When La2Pd4Si4ON (space group P4/mmm) is calculated with DFT-PBEsol, the crystallographic density Dx is 7.242 g/cm3, the average nearest-neighbor distance ⟨dNN⟩ is 2.126 Å, the cell parameter a is 4.016 Å, the c is 12.02 Å and the mean distance between the palladium site and the 4 closest atoms is 2.381 Å. We ran mBEEF on monoclinic C₁₀H₂₄P₂O₄ (space group No. 12) (pressure: 2 GPa) and found that its CBM effective mass is 2.73 m0. When tetragonal LiNa₂VSe₄ (space group No. 121) is calculated with DFT (LDA), the CBM effective mass is 1.00 m0. Measurements on TiO2 (phase not stated) find a band gap of 3.0 eV (bulk). We ran HSE06+D3(BJ) on rhombohedral titania (space group No. 160) and found that its computed band gap is 1.96 eV. When triclinic C₃₂H₃₀O₈S₂ (space group No. 2) (pressure: 0.5 GPa) is calculated with rVV10, the lowest zone-center optical phonon frequency (negative if imaginary) is 37.01 cm-1. We ran MACE-MPA-0 (machine-learned potential) on rhombohedral BaTiH₄ (space group No. 166) and found that its E_f is -0.28 eV/atom. When tetragonal HgCd₂S₂Se (space group No. 107) is calculated with PBEsol+D3(BJ), the computed band gap is 0.00 eV. When cubic Lu₃TiO (space group No. 221) is calculated with SevenNet-0 (machine-learned potential), the bulk modulus B is 77 GPa. When In3VO7 (space group R3m) is calculated with PET-MAD-S 1.6 (machine-learned potential) (remark: without LO-TO splitting), the maximum zone-center phonon frequency (no LO-TO splitting) is 926 cm-1. When trigonal YGeTaO₆ (space group No. 149) is calculated with DFT-PBEsol, the energy per atom referenced to the P-31c atomic arrangement is 1.959 meV/atom. When tetragonal MnCrAl₆ (space group No. 123) is calculated with MACE-MPA-0 (machine-learned potential), the lowest zone-center optical phonon frequency (negative if imaginary) is 130.0 cm-1. We ran HSE12s on BaYMn4P4 (space group P4/mmm) (at 3 GPa) (remark: doubtful) and found that its arithmetic mean of the Voigt and Reuss shear moduli is 31.29 GPa, its polycrystalline Young's modulus (Hill) is 81.17 GPa, its elastic stiffness coefficient c11 is 153.9 GPa, its elastic stiffness coefficient c12 is 46.89 GPa, its elastic stiffness coefficient c13 is 34.16 GPa and its elastic stiffness coefficient c33 is 87.90 GPa. We ran LDA+U on trigonal Cu₂GaScO₄ (space group No. 164) and found that its CBM effective mass is 0.45 m0. We ran rSCAN on wurtzite-derived beryllium silicon nitride (biaxially strained by +1.5% in the (001) plane) and found that its CBM effective mass is 0.48 m0. We ran HSEsol on trigonal Ti₂MoS₂Se₄ (space group No. 156) and found that its computed direct gap Eg,dir is 1.208 eV. When hexagonal Sc₂TiO (space group No. 194) (+2% equibiaxial strain in (0001), other strain components zero) is calculated with PBEsol+DMFT, the largest persistent d-electron local moment in the paramagnet is 0.224 μB, the instantaneous d-shell moment (maximum over sites) is 1.691 μB and the quasiparticle mass enhancement 1/Z is 1.123.